DFT results

Within r²SCAN, Au substituting for Ir (Au_Ir) in Ti₂IrSi₂ in P4/mbm (1 out of 8) is found to have an electronic density of states near the Fermi level (within about 0.4 eV) of 0.469 states/eV per atom.

Within HSE, DyAgSn in P63mc is found to have a computed bandgap energy of 0.00 eV.

Al substituting for Zn (Al_Zn) in Sc₂TiZnN in P2/m (1 out of 6) was studied in HSE, where its electronic density of states near the Fermi level (within about 0.4 eV) equals 0.359 states/eV per atom.

Within GGA-PBEsol, a GdTiO₃(100) slab in Pnma (8.4-Å-thick slab) (remark: doubtful) is found to have a surface energy σ of 1.32 J/m².

Within GGA-PBEsol, Hf substituting for Y (Hf_Y) in YWN₃ in P2₁/m (1 out of 8) is found to have a computed max. energy gap near EF of 1.241 eV and a computed HOMO-LUMO gap of 0.000 eV.

Within r2SCAN+D3(BJ), a 2D form of SrHI (strontium hydride iodide) in P4/nmm (2L) is found to have an IP of 6.57 eV.

Within PET-OMAD-S (machine-learned potential), Mg2Hf2Pt4Sb3As in C2 is found to have an isotropic shear modulus μ (Hill approximation) of 43.01 GPa, an aggregate Young's modulus Y (VRH) of 114.5 GPa, a highest Γ-point phonon frequency of the simulation cell of 257.6 cm^-1, an energy relative to the composition-weighted average of MgHfPt₂Sb₂ and MgHfPt₂As₂ in their I-42d forms of 8.508 meV/atom, a Poisson's ratio (Hill) of 0.331 and an isotropic aggregate VP of 3.936 km s⁻¹.

CaScTiPt₂ in I-4m2 was studied in SevenNet-0 (machine-learned potential), where its C44 equals 3.39 GPa, its Poisson's ratio (Hill) equals 0.443, its isotropic aggregate VP equals 3.611 km s⁻¹, its vt (polycrystal) equals 1.157 km s⁻¹ and its elastic-constant Debye temperature TD equals 140.7 K.

a SrAg₂Al₂(100) slab in I4/mmm (4.3-Å-thick slab) was studied in HSE, where its computed bandgap energy equals 0.00 eV.

Within r²SCAN, a neutral vacant Ta site (Va_Ta) (9-fold site) in Ta₅B₂P in Fmmm (32 atoms/cell) is found to have an electronic density of states near the Fermi level (within about 0.4 eV) of 0.294 states/eV per atom.

Ti2FeIr2PdZn2 in P-4m2 was studied in vdW-DF-cx, where its electronic density of states near the Fermi level (within about 0.4 eV) equals 0.333 states/eV per atom.

The (100) surface of Y2Pt2Bi in P4/mbm (11.8 Å film) was studied in HSE (remark: doubtful: it includes the strain energy of another functional's geometry), where its surface energy σ equals 1.22 J/m².

Within r²SCAN, the (010) surface of CuHgSI in Pna21 (8.3 Å film) is found to have a conduction band minimum below the vacuum level of 4.12 eV.

Within MACE-MPA-0+D3(BJ) (machine-learned potential), Ga₃AlBAs₅ in Imm2 is found to have a lowest zone-center optical phonon frequency (negative if imaginary) of 56.35 cm^-1.

Within r2SCAN+D3(BJ)-ATM, neutral Ga on the Se site (Ga_Se) (site 3 of 3) in In₃GaTeSe₃ in Pmn2₁ (32 atoms/cell) (remark: doubtful: the moment doesn't fit the electron count, so bands are partly filled on this k-mesh) is found to have a net spin magnetization integrated over the cell of 0.778 μ_B and a largest atomic spin magnetic moment of 0.159 μ_B.

Within AM05, Sc₂TaNbO₈ in Immm is found to have a hole effective mass mh* harmonically averaged over directions of 1.986 m_0.

Cs substituting for Ba (Cs_Ba) (4-fold site) in palmierite-type Ba₃Nb₂O₈ (1 out of 6) was studied in LDA (remark: doubtful: it includes the strain energy of another functional's geometry), where its substitution energy E_sub equals 5.43 eV.

CdAtCl in C2 was studied in GGA-PBEsol, where its atomic volume equals 38.7 Å³ per atom.

Within HSE, a Ca₃Ag₂F₈(100) slab in P2/m (13.3-Å-thick slab) is found to have an IP of 6.79 eV.

Ti2GaGe3 in Pm was studied in r²SCAN, where its unit-cell edge length a equals 3.655 Å, its b-axis lattice constant equals 3.672 Å, its lattice constant c equals 7.332 Å, its density equals 6.678 g cm⁻³, its average nearest-neighbor distance equals 2.608 Å and its average distance from Ge to its 12 nearest neighbors equals 2.875 Å.

I substituting for Cl (I_Cl) in K₄MnCl₆ (potassium hexachloromanganate(II)) in Im-3m (1 out of 18) was studied in r²SCAN, where its computed max. energy gap near EF equals 3.129 eV and its computed HOMO-LUMO gap equals 3.129 eV.

MgAg2SnSe4 in I-42m was studied in r²SCAN, where its computed max. energy gap near EF equals 0.573 eV and its computed HOMO-LUMO gap equals 0.467 eV.

Cl substituting for Se (Cl_Se) in LiCu₂TaSe₄ in P-42m (1 out of 16) was studied in r²SCAN, where its unit-cell edge length a equals 5.648 Å, its lattice constant c equals 6.307 Å, its mean dopant–neighbour distance over the 4 closest atoms equals 2.674 Å and its relative change in volume per atom equals 0.416 %.

Within GGA-PBEsol, Na substituting for Y (Na_Y) (site 1 of 2) in cubic yttria (1 out of 16) is found to have a computed max. energy gap near EF of 4.154 eV and a computed HOMO-LUMO gap of 0.000 eV. Measurements on undoped Y2O3 (Ia-3) find a band gap of 5.6 eV (approximate value).

Within GGA-PBEsol, an Ir₂PdGa₃(110) slab in P4/mmm (8.2-Å-thick slab) (remark: doubtful) is found to have an electronic density of states near the Fermi level (within about 0.2 eV) of 0.530 states/eV per atom.

Si substituting for Co (Si_Co) in CsCl-type TiCo (1 out of 16) was studied in r2SCAN+rVV10, where its electronic density of states near the Fermi level (within about 0.4 eV) equals 0.675 states/eV per atom, its spin polarization around the Fermi energy equals 64.49 %, its net spin magnetization integrated over the cell equals 15.07 μ_B and its largest atomic spin magnetic moment equals 1.487 μ_B.

Ni substituting for Ca (Ni_Ca) in K2NiF4-type C2S (10% Ni-doped) was studied in r2SCAN+rVV10, where its net spin magnetization integrated over the cell equals 2 μ_B and its largest atomic spin magnetic moment equals 1.676 μ_B.

a Ru₂CoCuAl₄(110) slab in P4mm (8.4-Å-thick slab) was studied in HSE, where its electronic density of states near the Fermi level (within about 0.2 eV) equals 0.283 states/eV per atom, its spin polarization around the Fermi energy equals 9.41 % and its largest atomic spin magnetic moment equals 1.610 μ_B.

Within BEEF-vdW, neutral Si on the Ga site (Si_Ga) (4-fold site) in BaGa₃Si in I4mm (45-atom cell, μi = μi(pure element)) (remark: doubtful: it includes the strain energy of another functional's geometry) is found to have a formation enthalpy of 0.63 eV.

Within r²SCAN, a neutral Zr vacancy (8-fold site) in Zr5Sn3C in P63/mcm (36-atom cell, from the pure elements) is found to have a formation enthalpy of 1.81 eV.

Within HLE16, a neutral P vacancy (next to 2 Al and 2 Ga) in Ga3AlP2Sb2 in Amm2 (32-atom cell) is found to have a computed max. energy gap near EF of 0.293 eV and a computed HOMO-LUMO gap of 0.000 eV.

Neutral Hf on the vanadium site (Hf_V) in HfTa₂VC₃ in R3m (28 atoms/cell) was studied in r²SCAN, where its electronic density of states near the Fermi level (within about 0.4 eV) equals 0.499 states/eV per atom.